formula  symmetry  case  experimental value  functional  result
monoclinic CsYMo$_{2}$O$_{8}$  P2/c  -  -  DFT-HSE06  calculated electronic band gap 5.0 eV
Cs3OCl  Pnma  -  -  DFT-r2SCAN  crystal density 4.30 g/cm³; formation energy with respect to competing phases -11 meV per atom; energy of cohesion 2.82 eV per atom
CdGa2Se2S2  C2  -  CdGa2Se2S2 (phase not stated): band gap = 2.67 eV (300 K, direct, absorption)  DFT-HSE06  calculated electronic band gap 2.8 eV
Y3SnN2  P63/mmc  -  -  DFT-r2SCAN  shear modulus 77 GPa; elastic modulus (E) 189 GPa
cubic LiMgCuAl (331) surface  F-43m  -  -  DFT-r2SCAN  surface energy γ 1.1 J/m^2
chalcopyrite lithium indium telluride  -  -  band gap = 1.46 eV (chalcopyrite)  DFT-HSE06  calculated electronic band gap 2.2 eV
BaSiO3  R-3m  -  -  DFT-r2SCAN  volume per atom 12 A^3/atom
monoclinic Y$_{3}$U$_{2}$Ru$_{4}$  C2/m  -  -  DFT-r2SCAN  crystal density 10.72 g/cm³; formation energy with respect to competing phases 221 meV per atom; energy of cohesion 5.66 eV per atom; density of states at the Fermi level 0.80 per eV per atom
monoclinic Mg$_{2}$Cd$_{2}$TeSe$_{3}$  C2  Se-site As  -  the study of a defect (r2SCAN+rVV10, against HSE06's band edges, with one trapped carrier's self-interaction removed)  defect formation energy for a midgap Fermi level, minimized over the allowed atomic chemical potentials 1.14 eV; mid-gap defect formation energy minimised over sites and allowed chemical potentials 1.14 eV
monoclinic boron carbide (B$_{4}$C)  Cm  -  -  DFT-r2SCAN  volume per atom 7 A^3/atom
monoclinic Cu$_{2}$HgGeTeS$_{3}$  Cm  -  -  DFT-HSE06  calculated minimum vertical gap between the valence and conduction bands 0.91 eV; bandgap calculated with spin–orbit coupling (SOC) 0.86 eV; crystal density 5.84 g/cm³; formation energy with respect to competing phases 61 meV per atom
monoclinic strontium metaniobate  -  -  -  derived from HSE06, and from the study of self-trapping (r2SCAN, with the carrier's self-interaction removed), with any spin-orbit correction  calculated electron polaron level relative to the valence band maximum, with any spin-orbit correction to E$_{g}$ 3.88 eV